DFT results

At the harmonic transition-state theory on r²SCAN+rVV10//rev-vdW-DF2 level, the reaction Rh(CH2CHCH2)3* → Rh(CH2CHCH2)2* + CH2CHCH2* on Rh(111) precovered with 3.2 CH2CHCH2 per nm² (1.57 nm² cell) (remark: the same calculation in rev-vdW-DF2 missed its lab check on clean surfaces' barriers; only an estimate, as no saddle converged; the slab's lower magnetic state isn't used; may be too fast, as any rise to the separated fragments isn't counted) shows a log10 of the forward rate constant in s⁻¹ (200 °C) of 5.6, a log10 of the forward rate constant in s⁻¹ (300 °C) of 6.8, a log10 of the forward rate constant in s⁻¹ (400 °C) of 7.6 and a log10 of the reaction probability per collision from the gas (300 °C, if the layer doesn't block it) of -6.5.
According to harmonic transition-state theory on r²SCAN+rVV10//rev-vdW-DF2, the decomposition of surface-bound HCOOH to surface-bound CHOH and O on Ir(111) with 2.9 coadsorbed PF3 per nm² (surface cell area 1.03 nm²) (remark: the same calculation in rev-vdW-DF2 missed its lab check on clean surfaces' barriers) has a log10 of the forward rate constant in s⁻¹ (200 °C) of 1.7, a log10 of the forward rate constant in s⁻¹ (300 °C) of 3.5, a log10 of the forward rate constant in s⁻¹ (400 °C) of 4.8 and a log10 of the backward rate constant in s⁻¹ (300 °C, per site at unit coverages) of 5.3.
At the PBEsol on HSE06 geometries level, the Ca-Si pair (Ca(Hf)–Si(Hf)) in monoclinic hafnia (No. 14) (charge -1, spin 1/2, about C1 symmetry, nucleus: Hf with 7 O at 2.02 to 2.33 Å, 3.54 Å from the atom with the most spin) (remark: this charge is never the stable one) shows a net spin on the atom (in its Voronoi cell) of 0.001 electrons.
At the r2SCAN meta-GGA level, a Zn atom (bonded to 3 O; to 4 O without the defect; 3.92 Å from the defect) at interstitial H (charge -1; as a hydroxyl; nearest metals Zn at 2.4 Å, Zn at 2.4 Å, Zn at 2.7 Å, Zn at 2.9 Å and Ga at 3.3 Å) in Ga-Zn-O in the amorphous phase (Ga:Zn at. ratio 1:2) (remark: not checked against measurements; a learned potential made the glass; metals trap two of the electrons, and in HSE06 such forms are almost never as stable as charge +1; includes a lasting rearrangement of the glass; without the cell's charged background, about 0.2 eV higher per unit of positive charge; with the core hole its sign may differ) shows an initial-state Zn 1s binding-energy shift (relative to its element's mean in the defect-free film) of 0.70 eV and an initial-state Zn 1s binding-energy shift (relative to the same atom without the defect) of 0.68 eV.
At the r2SCAN meta-GGA level, C-for-Si substitution at the B20 CoSi(001)‖TaN(0001) (WC type, Ta-terminated) coincidence interface (A = 1.54 nm² per solute, coincidence lattice of 8:21 surface meshes, azimuthal rotation 0°, TaN strained by -0.5% and -1.5%) (remark: not checked against measurements; an idealized interface, with no sites tried inside the TaN; r2SCAN probably overstates its magnetism; may not be fully relaxed; the host has moments that may be an artifact; the interface was relaxed in a higher electronic state; the solute relaxes over 1 Å off that site) shows a segregation energy from a substitutional site in bulk CoSi (negative if bound) (most stable site) of -2.74 eV.
According to r²SCAN+rVV10, a substrate-free TiO2 film (tetragonal rutile, P42/mnm) with (110) orientation and 6 layers of cations (2×1 lateral cell (38 Å²), no adsorbates, 1 substitutional Ce at Ti sites, dopants in the film centre) (remark: not checked against measurements) has a mean effective coordination number of Ce of 5.8, a mean bond length of Ce of 2.163 Å, a mean Bader charge of Ce of 2.38 e and a mean change in the bond vectors far from the dopants of 0.01 Å.
At the HSE06 hybrid DFT level, the Al-Cl pair (Al(Zr)–Cl(O)) in monoclinic zirconium dioxide (charge -1, spin 1/2, on the O site with 3 Zr at a mean 2.09 Å, about C1 symmetry, nucleus: O with 4 Zr at 2.12 to 2.30 Å, 2.12 Å from the atom with the most spin) shows a principal ¹⁷O hyperfine value (smallest in size) of 6.48 MHz, a principal ¹⁷O hyperfine value (middle in size) of 8.97 MHz, a principal ¹⁷O hyperfine value (largest in size) of -11.9 MHz and a core-polarization part of the isotropic ¹⁷O hyperfine coupling of 3.07 MHz.
At the rev-vdW-DF2 level, the band of the Ga-O stretch of OH bonded to Ga (the higher in wavenumber of 2 such; one mode per cell) at the reacting site before the step O-H* + Si(OEt)4 → O-Si(OEt)3* + EtOH on a-InGaZnO4 surface at a coverage of 6.9 OH/nm² (cell area 1.2 nm²) (remark: not checked against measurements; one small patch, and a learned potential made the glass) shows an infrared intensity (per cell, field normal to the surface) of 26 km/mol.
At the r²SCAN on HSE06 geometries level, vanadium substituting for Al in aluminum nitride (AlN) (charge -1, spin 3/2, about C1 symmetry, nucleus: Al with 4 N at 1.84 to 1.91 Å, 3.14 Å from the atom with the most spin) shows a quadrupole coupling eQVzz/h of ²⁷Al of -4.59 MHz and a net spin on the atom (in its Voronoi cell) of 0.012 electrons.
According to r2SCAN meta-GGA, Si on Ga's site with added H near the interface of Si3N4 on the polar faces of GaN (0.8 Å into the GaN from interface 1, the Ga face, (0001), of GaN against Si3N4) (remark: one site in one model; its depth differs with its charge; not checked against measurements) has a binding energy (positive if bound) relative to interstitial H 4.9 Å into the GaN (Fermi level at the VBM of GaN) of 1.08 eV and a binding energy (positive if bound) relative to interstitial H 4.9 Å into the GaN (Fermi level at mid-gap of GaN) of 1.08 eV.
According to HSE06 at r²SCAN's lattice, the N-vacancy pair (N(O)–V(O)) in zinc(II) oxide (ZnO) (defect charge +1, Cs point symmetry) has a mean distance from N to 4 Zn neighbours (for the defect's N) of 1.908 Å.
At the r2SCAN meta-GGA level, Bi-for-Ti substitution in amorphous Ti42Si8N50 (site average) (remark: not checked against measurements; a learned potential made the glass) shows a substitution energy (against bulk Bi and bulk Ti) of 5.20 eV.
At the r2SCAN meta-GGA level, C on Si's site near the interface of SiO2 on the polar faces of 4H-SiC (model 3) (4.1 Å into the amorphous SiO2 from interface 1, the Si face, (0001), of 4H-SiC against SiO2, at a site bonded to 4 O) (remark: one site in one model; shallow levels aren't counted; includes a wider rearrangement of the stack) shows a stable charge across the gap of 4H-SiC of 0.00 e.
According to RPBE on r²SCAN geometries, V dissolved in ruthenium monosilicide (RuSi) (No. 221) (chemical-potential range limited by precipitation of the pure elements or by vacancies forming spontaneously, without other compounds as competing phases) (remark: the same calculation in r2SCAN missed its lab check; the lone guest isn't fully relaxed; a moment differs between the k-meshes; this route is in doubt) has an equilibrium activation energy of diffusion by Si vacancies, from its most stable site (Ru-rich) of 3.42 eV and an equilibrium activation energy of diffusion by Si vacancies, from its most stable site (Si-rich) of 4.62 eV.
At the ωB97M-V//ωB97X-D3(BJ) level, the initial complex formed between Ta(OH)2F3 and H2O in the gas phase before protolytic cleavage to Ta(OH)3F2 and HF (2S+1 = 1) (remark: not checked against measurements) shows an enthalpy at 298 K relative to the separated reactants of -72.0 kJ/mol.
According to r2SCAN meta-GGA, titania (TiO2) (No. 136) (rutile type, shear system (110)[001], other stress components held at zero) (remark: past the first instability in r2SCAN) has a volume change (at 24.5% shear strain) of 1.7 %, a volume change (at 26.2% shear strain) of 1.9 % and a volume change (at 28% shear strain) of 2.3 %.
At the PBEsol ΔSCF on r²SCAN+rVV10 geometries level, a surface Co atom (bonded to 7 Si, and to C of the adsorbate; 0.5 Å below the adsorbate-free surface's top heavy atom) beside intact adsorbed Co2(CO)8 on bare CoSi2(111), ending in a Si-Co-Si trilayer (coverage 0.91 per nm²) (remark: its lab check passed, but had no case like this; at best metastable, as a reacted form is lower) shows a core-level Co 2p3/2 binding-energy shift (relative to the substrate's own line) of 0.29 eV.
At the RPBE on r²SCAN geometries level, Pt-for-W substitution in amorphous Ni55W45 (site average) (remark: not checked against measurements; a learned potential made the glass; only 1 site gave a value; sites were chosen for an easy hop of the host's atom) shows a binding energy to a neighbouring W vacancy (positive if they attract) of 0.15 eV and a barrier to hop into a neighbouring W vacancy of 0.44 eV.
According to optB88-vdW//rev-vdW-DF2, the reaction Mo((CH3)3CN)2Cl2* + H* → Mo((CH3)3CN)2Cl* + HCl* on Mo(110) precovered with 11.4 H per nm² (surface cell area 1.75 nm²) (remark: the same calculation in rev-vdW-DF2 missed its lab check on clean surfaces' barriers; the clean surface was searched harder than the layer; only an estimate, as no saddle converged; the clean surface's cell may differ in width; the clean surface's value is doubtful) has an energy of the transition state less that on the clean surface, both relative to the gas of 1.58 eV.
According to HSE06 at r²SCAN's lattice, the F-H pair (F(O)–H(i)) in wurtzite beryllia (No. 186) (charge 0, Cs symmetry, local vibrational mode: the 3rd highest of 3, a bend or wag of H across its bonds to Be and Be) has a harmonic wavenumber of 1242 cm-1.
According to RPBE on r²SCAN+rVV10 geometries, one In atom on free-standing pristine graphene, at 2% biaxial tension (remark: not checked against measurements) has a barrier to pass through the sheet from where it lands of 11.28 eV.
According to LAK on r²SCAN geometries, a Zn atom (bonded to 4 O; 3.90 Å from the defect) at an O vacancy with one H 3.3 Å away (charge -1; as H on metal; the missing O was bonded to 2 In and 2 Zn; the metals nearest to the vacant site are In at 1.6 Å, Zn at 1.8 Å, Zn at 2.0 Å, Zn at 2.3 Å and Zn at 3.6 Å) in amorphous In-Ga-Zn oxide (In:Ga:Zn = 5:1:6) (remark: such values missed their lab check; a learned potential made the glass; it may ionize in a larger cell; metals trap two of the electrons, and in HSE06 such forms are almost never as stable as charge +1) has a quadrupole coupling C_Q of ⁶⁷Zn of -17.4 MHz.
According to r2SCAN meta-GGA, NiAl (CsCl prototype) with Ni replaced by Ti at the Σ5 [001](210) STGB (solute concentration per unit boundary area: 2.73 nm⁻²) has a shortest Ti-Ni distance of 2.39 Å, a shortest Ti-Al distance of 2.61 Å and an expansion normal to the boundary, relative to the clean one of 0.24 Å.
At the HSE06 hybrid DFT level, Al on Ge's site next to Bi on Ge's site in diamond-cubic Ge (Fd-3m) (in its lowest form at each charge) shows a relaxation volume (charge 0) of 17.6 Å³, a slope of the formation energy with tensile biaxial strain in the (001) plane (charge 0) of -103 meV/%, a slope of the formation energy with tensile strain under uniaxial stress along [110] (charge 0, minimum over orientations) of -53 meV/% and a slope of the formation energy with tensile strain under uniaxial stress along [110] (charge 0, maximum over orientations) of -49 meV/%.